Simulation summary

monoclinic Rb$_2$Zn$_2$OSe$_2$ (C2/m), +2% [100] uniaxial strain by r2SCAN → static dielectric constant κ 9.5